Crystal; Space group; System; Theory; Result
InSnF3; Pnma; -; optB86b-vdW; density 5.59 g/cm³
chalcopyrite CdSiAs2; -; -; the study of doping limits (r2SCAN, against HSE06's band edges); "p-type doping limit above the valence-band top -0.35 eV; n-type doping limit below the conduction-band bottom 0.03 eV"
CsCl-type RuSi; Pm-3m; (100) surface; r2SCAN+rVV10; work function 4.72 eV
60 nm of Si with 1×10²¹ cm⁻³ P on 1×10¹⁸ cm⁻³ In, after 0.001 s at 1250 °C with 3 times the interstitials; -; -; PBEsol; "sheet resistance 76.6 Ω/sq; active dopant at the surface 42.6 10¹⁹ cm⁻³"